hexagonal diamond Sn (P63/mmc); GFN1-xTB (tight binding); elastic stiffness c44 17.53 GPa; VRH Poisson's ratio 0.340; empirically predicted hardness HV 3.135 GPa; isotropic aggregate VP 3.870 km/s; S-wave velocity of the polycrystalline material 1.907 km/s; ΘD (elastic) 195.8 K; vs experiment: Sn (I41/amd): Poisson's ratio = 0.33 (293 K, annealed), Vickers hardness = 5 kgf/mm² (typical value), longitudinal speed of sound = 3.32 km/s (293 K, isotropic solid), transverse speed of sound = 1670 m/s (298 K, rolled); Sn (phase not stated): Debye temperature = 200 K (low-temperature limit)
trigonal VTaNbC3 (#164), P-3m1 order with 33% unlike pairs; DFT-PBEsol; E_form -0.57 eV atom⁻¹
L12 Pt3Ge (Pm-3m); DFT-r2SCAN; mean atomic volume 15.2 A^3/atom
wurtzite SiGe (P63mc); optB88-vdW; Voigt–Reuss–Hill shear modulus 55.28 GPa; Hill-averaged Young's modulus 131.7 GPa; energy per atom referenced to the P3m1 structure 25.84 meV per atom